DFT results

1. amorphous InGaZnO4, O atom (bonded to 2 In and 1 Zn; 3.17 Å from the defect) at an O vacancy (charge +2; the missing O was bonded to 2 In and 2 Zn; nearest metals Zn at 2.2 Å, In at 2.3 Å, In at 2.4 Å, Zn at 2.5 Å and Zn at 3.4 Å): HSE06 on r2SCAN geometries (remark: such values missed their lab check; a learned potential made the glass) oxygen-17 quadrupolar coupling C_Q 4.40 MHz